1. Co₃₅W₆₅ as a non-crystalline solid, melt-quenched, begun with parallel moments, atoms at rest, two spin channels in parallel: PBEsol + Kubo-Greenwood (remark: this method missed its lab check on glasses; spin mixing could raise it; not fully relaxed; a learned potential made the glass) residual electrical resistivity 122 μΩ cm
2. glassy Ga₂O₃, O atom (bonded to 3 Ga at 1.91 to 2.03 Å), defect-free, quenched sample 7: DFT (r2SCAN) (remark: such values missed their lab check; a learned potential made the glass) C_Q (e²qQ/h) of ¹⁷O 3.20 MHz, quadrupolar asymmetry parameter ηQ 0.47
3. reaction Ru(CH2CHCH2)2(cod)* → Ru(CH2CHCH2)(CH2CCH2)(cod)* + H* on Ru(0001) precovered with 7.5 NH per nm², 1.59 nm² cell, cod: 1,5-cyclooctadiene: RPBE//rev-vdW-DF2 (remark: the layer has a lower arrangement that the search missed; any barrier to entering the layer is left out) ETS − E(gas-phase reactant) 2.16 eV
4. Si(111) with an overlayer of SiO₂, Si atom (bonded to 1 H at 1.47 Å and 3 O at 1.63 to 1.65 Å; 1.6 Å from the defect's centre; 2.6 Å into the amorphous SiO2 from the interface) at an O dangling bond (backed by one Si) (charge 0; spin moment 1 μB; 4.2 Å into the amorphous SiO2 from the interface) in a stack: PBEsol ΔSCF on HSE06 geometries (remark: atoms' shifts narrowly missed their lab check; one small model of the interface; the mean of any spin-split line; atoms move off their sites; the defect has rebonded away from its first site; the frozen core made Si's shifts 12% too large in test molecules) Si 2p binding energy shift with respect to the same atom without the defect 1.28 eV
5. N on O's site near the interface of amorphous HfO2 on amorphous SiO2, 1.3 Å into the amorphous HfO2 from interface 1, at a site bonded to 3 Hf: hybrid DFT (HSE06) (remark: one site in one model) total spin moment in charge state +5 0.00 μ_B, shortest bond length of the N atom, to O, charge state +5 1.206 Å, IAO partial charge on N (charge state +5) 0.36 e
6. NiSi [#62], free-standing (100) nanofilm (thickness 1.28 nm), 20 atomic layers, both faces Si-terminated and cut 0.87 Å above the next Ni layer, with 5.4 F atoms/nm² adsorbed in an ordered layer on the top face, 300 K, current along [010], by projection on atomic spheres: DFT (r2SCAN) fraction of the ballistic conductance carried by layer 6 from the top (Ni) 7.2 %, fraction of the ballistic conductance carried by layer 7 from the top (Ni) 6.5 %, fraction of the ballistic conductance carried by layer 8 from the top (Si) 1.4 %, fraction of the ballistic conductance carried by layer 9 from the top (Si) 1.5 %, fraction of the ballistic conductance carried by layer 10 from the top (Ni) 6.1 %, fraction of the ballistic conductance carried by layer 11 from the top (Ni) 6.5 %
7. amorphous gallium zinc oxide with an atomic Ga:Zn ratio of 1:5, metal atom (of those within 4 Å) whose 1s level changes most at an O vacancy (charge +2): HSE06 on r²SCAN geometries (remark: such values missed their lab check; a learned potential made the glass; some sites include a lasting rearrangement of the glass) site-averaged magnitude of the ⁶⁷Zn NMR quadrupolar coupling C_Q (25 such Zn sites) 50.0 MHz, smallest absolute ⁶⁷Zn quadrupole coupling constant C_Q among 25 sites occupied by Zn 17.8 MHz, maximum absolute nuclear quadrupole coupling constant C_Q of zinc-67 among 25 sites where that atom is zinc 68.4 MHz, site-to-site variation in the absolute ⁶⁷Zn quadrupole coupling constant C_Q (1σ, 25 zinc sites) 11.3 MHz, magnitude of the ⁶⁷Zn quadrupole coupling constant C_Q (e²qQ/h), mean of 18 sites bonded to 3 O 53.2 MHz, magnitude of the ⁶⁷Zn quadrupole coupling constant C_Q (e²qQ/h), mean of 5 sites bonded to 4 O 31.3 MHz
8. monoclinic HfO₂, Sr_Hf-Ti_Hf pair, charge -1, spin 1/2, about C1 symmetry, nucleus: Hf with 7 O at 2.04 to 2.21 Å, 2.16 Å from the atom with the most spin: hybrid DFT (HSE06) (remark: this charge is never the stable one) atomic spin population (Voronoi partitioning) -0.006 electrons, atomic p spin population ρp (PAW sphere) -0.001 electrons, integrated d spin density inside the atomic PAW sphere -0.006 electrons
9. 2H-MoSe₂ (P63/mmc) with a substitutional Sb_Se density of 3.2×10²⁰ cm⁻³ (1% of the Se sublattice), bulk layered crystal, periodic array of neutral dopants, at the undoped r2SCAN+rVV10 lattice, no spin-orbit coupling: LAK on r²SCAN+rVV10 geometries (remark: the same calculation in HSE06 missed its lab check) hole optical mass 1.04 mₑ, unscreened plasma frequency 0.655 eV
10. Ti₂AlC [#194], vacancy-mediated migration of Mg, on Al's site, paired with a vacancy of Al: RPBE on r²SCAN geometries (remark: not checked against measurements) vacancy–solute binding energy, positive for attraction 0.02 eV
11. OsSi [#221], free-standing (110) nanofilm (thickness 0.62 nm), 3 atomic layers: PBEsol + non-self-consistent spin-orbit coupling on rescaled r²SCAN geometries Fermi-level DOS per atom 0.732 states/(eV atom)
12. rock salt-type ZnO:Na,Al (4.17% Na, 4.17% Al, relative to all cations), stress-free, one quasi-random Zn44Na2Al2O48 cell: HSE06 on r²SCAN+rVV10 geometries (remark: the same calculation in r2SCAN+rVV10 missed its lab check) relative energy with respect to the wurtzite phase 230.1 meV per formula unit
13. NbN [#225], in uniaxial strain normal to (111), lateral lattice held: DFT (r2SCAN) (remark: in r2SCAN the structure is unstable, or nearly so, even before it's strained) elastic strain energy per atom under a tensile strain of 36% 1105.5 meV per atom, elastic strain energy per atom under a tensile strain of 39% 1262.9 meV per atom, elastic strain energy per atom under a tensile strain of 42% 1425.5 meV per atom, elastic strain energy per atom under a tensile strain of 45% 1591.9 meV per atom, elastic strain energy per atom under a tensile strain of 48% 1761.1 meV per atom, elastic strain energy per atom under a tensile strain of 51% 1932.0 meV per atom
14. reaction Al(N(CH3)2)2(iPr-amd)* → Al(N(CH3)2)(iPr-amd)* + N(CH3)2* on Al-terminated Ni2Al3(10-11), iPr-amd: N,N'-diisopropylacetamidinate: harmonic transition-state theory on r²SCAN+rVV10//rev-vdW-DF2 (remark: the same calculation in rev-vdW-DF2 missed its lab check on barriers) log10(k1/s⁻¹), forward step, T = 200 °C 8.2, log10(k1/s⁻¹), forward step, T = 300 °C 9.0, log10(k1/s⁻¹), forward step, T = 400 °C 9.7, lg(k_rev/s⁻¹) at 300 °C, site-normalised, unit coverages 2.7, common logarithm of the reaction probability per molecule striking the surface from the gas at 300 °C 0.0
15. interstitial B transport along the Σ5 (210)[001] symmetric tilt grain boundary of CsCl-prototype RuAl: DFT (PBEsol) (remark: not checked against measurements) segregation energy relative to the same defect in bulk RuAl (negative = favourable) -1.34 eV
16. SiCl₃* on Si-terminated PtSi(011) (b < a < c) at a preadsorbed Pt coverage of 10.1 nm⁻², 1.58 nm² cell: rev-vdW-DF2 (remark: an adsorbed state may be short-lived) net Bader charge of the adsorbate 0.17 e, adsorption-induced work function change 0.01 eV, harmonic ν_max of the adsorbate 533 cm⁻¹